Simulation summary

DFT-r2SCAN gives a Ga atom (neighbours O at 1.82, 1.82 and 1.87 Å; nearest metal In at 2.97 Å; 1.96 Å from the defect) with the most spin in its sphere at an O vacancy (charge +1; the missing O was bonded to 2 In and 1 Ga; nearest metals In at 2.0 Å, Ga at 2.0 Å, In at 2.7 Å, Ga at 2.9 Å and Zn at 3.3 Å) in low-density non-crystalline InGaZnO4 (mass density 5.53 g/cm³) (remark: not checked against measurements; a learned potential made the glass; this method's Ga and In couplings were 30 to 70% too small in two measured radicals; the isotropic part lacks core polarization; this form is never the stable one in HSE06) a ⁶⁹Ga isotropic hyperfine coupling constant of 876 MHz, a ⁶⁹Ga hyperfine tensor eigenvalue closest to zero of 821 MHz, an intermediate-magnitude ⁶⁹Ga A-tensor principal component of 824 MHz and a principal ⁶⁹Ga HFCC (largest in magnitude) of 983 MHz.